Calculated properties

[rev-vdW-DF2] transition state for H diffusion into W(100), H at 1.2 at./nm², between its strongest binding sites on the surface and within 2.15 Å below it: height of H above the clean surface's top atoms = -1.13 Å, distance from H to the nearest W = 1.78 Å, Bader charge of H = -0.50 e
[HSE06 (relaxed in HSE06) + transition-state theory with r²SCAN prefactors] O at an interstitial site in amorphous In-Ga-Zn oxide (In:Ga:Zn = 1:1:2 at. ratio), site mean (remark: a learned potential made the glass; not checked against measurements; it may sooner change its charge at most sites; a lower hop is often missed): log10 of the lowest-barrier hop's rate per second (charge 0, the O-O bond passes to another pair of O, at 100 °C) = -6.1, log10 of the lowest-barrier hop's rate per second (charge 0, the O-O bond passes to another pair of O, at 250 °C) = -0.6, log10 of the lowest-barrier hop's rate per second (charge 0, the O-O bond passes to another pair of O, at 400 °C) = 2.5